Computed values

Task: estimate the r2SCAN result for monoclinic Sn3Ba2O8 (No. 12) (at 600 K).
Answer: lattice thermal conductivity (a) 2.6 W/(m K), lattice thermal conductivity (b) 3.3 W/(m K) and lattice thermal conductivity (c) 4.0 W/(m K)

Q: What does r²SCAN+U give for Co3O2F4 (P21/c) (at 600 K)?
A: The lattice thermal conductivity (a) is 3.1 W/(m K), the lattice thermal conductivity (b) is 3.3 W/(m K) and the lattice thermal conductivity (c) is 4.6 W/(m K).

Q: What does r²SCAN+U give for Mg(VO)2(PO4)2 (P21/c) (at 300 K)?
A: The lattice thermal conductivity is 5.9 W/(m K), the isotopically pure lattice thermal conductivity is 5.9 W/(m K), the lattice thermal conductivity in 100 nm grains is 4.0 W/(m K), the lattice thermal diffusivity is 2.5 mm²/s, the isochoric heat capacity is 2.38 MJ/(m³ K) and the heat capacity weighted anharmonic linewidth percent of frequency is 1.6.

Task: estimate the r2SCAN result for monoclinic Mg2Si5N8 (No. 9) (at 600 K).
Answer: lattice thermal conductivity 5.0 W/(m K), isotopically pure lattice thermal conductivity 5.0 W/(m K), lattice thermal conductivity in 100 nm grains 3.6 W/(m K), lattice thermal diffusivity 1.6 mm²/s, isochoric heat capacity 3.10 MJ/(m³ K) and heat capacity weighted anharmonic linewidth percent of frequency 2.9

Task: estimate the r2SCAN result for orthorhombic V2Mg3O8 (No. 64) (at 600 K).
Answer: lattice thermal conductivity 4.8 W/(m K), isotopically pure lattice thermal conductivity 4.8 W/(m K), lattice thermal conductivity in 100 nm grains 3.8 W/(m K), lattice thermal diffusivity 1.4 mm²/s, isochoric heat capacity 3.40 MJ/(m³ K) and heat capacity weighted anharmonic linewidth percent of frequency 3.3

Task: estimate the r2SCAN result for orthorhombic CdNaPO4 (No. 62) (at 300 K).
Answer: lattice thermal conductivity 2.7 W/(m K), isotopically pure lattice thermal conductivity 2.8 W/(m K), lattice thermal conductivity in 100 nm grains 2.1 W/(m K), lattice thermal diffusivity 1.2 mm²/s, isochoric heat capacity 2.33 MJ/(m³ K) and heat capacity weighted anharmonic linewidth percent of frequency 3.4

Q: What does r2SCAN give for orthorhombic GaScSr2S5 (No. 36) (at 600 K)?
A: The lattice thermal conductivity (a) is 2.2 W/(m K), the lattice thermal conductivity (b) is 0.79 W/(m K) and the lattice thermal conductivity (c) is 0.95 W/(m K).

Task: estimate the r2SCAN result for sulvanite VCu3S4 (No. 215) (at 600 K).
Answer: lattice thermal conductivity 3.8 W/(m K), isotopically pure lattice thermal conductivity 3.8 W/(m K), lattice thermal conductivity in 100 nm grains 2.1 W/(m K), lattice thermal diffusivity 1.8 mm²/s, isochoric heat capacity 2.06 MJ/(m³ K) and heat capacity weighted anharmonic linewidth percent of frequency 4.1

Q: What does r²SCAN+rVV10 give for monoclinic Cd2SrCs2Te4 (No. 12) (at 300 K)?
A: The lattice thermal conductivity is 0.85 W/(m K), the isotopically pure lattice thermal conductivity is 0.85 W/(m K), the lattice thermal conductivity in 100 nm grains is 0.67 W/(m K), the lattice thermal diffusivity is 0.81 mm²/s, the isochoric heat capacity is 1.04 MJ/(m³ K) and the heat capacity weighted anharmonic linewidth percent of frequency is 2.7.

Q: What does r²SCAN+rVV10 give for orthorhombic ScCuBaTe2Se (No. 63) (at 600 K)?
A: The lattice thermal conductivity is 1.2 W/(m K), the isotopically pure lattice thermal conductivity is 1.2 W/(m K), the lattice thermal conductivity in 100 nm grains is 1.1 W/(m K), the lattice thermal diffusivity is 0.82 mm²/s, the isochoric heat capacity is 1.52 MJ/(m³ K) and the heat capacity weighted anharmonic linewidth percent of frequency is 7.6.

Task: estimate the r2SCAN result for monoclinic V2CuBaNa2O8 (No. 15) (at 300 K).
Answer: lattice thermal conductivity 1.8 W/(m K), isotopically pure lattice thermal conductivity 1.8 W/(m K), lattice thermal conductivity in 100 nm grains 1.5 W/(m K), lattice thermal diffusivity 0.74 mm²/s, isochoric heat capacity 2.42 MJ/(m³ K) and heat capacity weighted anharmonic linewidth percent of frequency 3.8

Q: What does r2SCAN give for orthorhombic Pd3MgO6 (No. 65) (at 600 K)?
A: The lattice thermal conductivity is 12 W/(m K), the isotopically pure lattice thermal conductivity is 12 W/(m K), the lattice thermal conductivity in 100 nm grains is 7.4 W/(m K), the lattice thermal diffusivity is 3.3 mm²/s, the isochoric heat capacity is 3.46 MJ/(m³ K) and the heat capacity weighted anharmonic linewidth percent of frequency is 2.7.

Q: What does r2SCAN give for Li2SrSiO4 (P3121) (at 300 K)?
A: The lattice thermal conductivity is 3.9 W/(m K), the isotopically pure lattice thermal conductivity is 3.9 W/(m K), the lattice thermal conductivity in 100 nm grains is 2.9 W/(m K), the lattice thermal diffusivity is 1.5 mm²/s, the isochoric heat capacity is 2.57 MJ/(m³ K) and the heat capacity weighted anharmonic linewidth percent of frequency is 1.9.

Q: What does r2SCAN give for rhombohedral BiCaO3 (No. 146) (at 600 K)?
A: The lattice thermal conductivity is 2.1 W/(m K), the isotopically pure lattice thermal conductivity is 2.1 W/(m K), the lattice thermal conductivity in 100 nm grains is 1.7 W/(m K), the lattice thermal diffusivity is 0.79 mm²/s, the isochoric heat capacity is 2.65 MJ/(m³ K) and the heat capacity weighted anharmonic linewidth percent of frequency is 6.5.

Q: What does r2SCAN give for tetragonal ordered CuGa0.5Al0.5Se2 (No. 82) (at 300 K)?
A: The lattice thermal conductivity is 6.7 W/(m K), the isotopically pure lattice thermal conductivity is 6.8 W/(m K), the lattice thermal conductivity in 100 nm grains is 2.6 W/(m K), the lattice thermal diffusivity is 3.8 mm²/s, the isochoric heat capacity is 1.78 MJ/(m³ K) and the heat capacity weighted anharmonic linewidth percent of frequency is 1.7.

Task: estimate the r2SCAN result for CaAlSiO4(OH) (P212121) (at 600 K).
Answer: lattice thermal conductivity (a) 4.3 W/(m K), lattice thermal conductivity (b) 3.6 W/(m K) and lattice thermal conductivity (c) 5.0 W/(m K)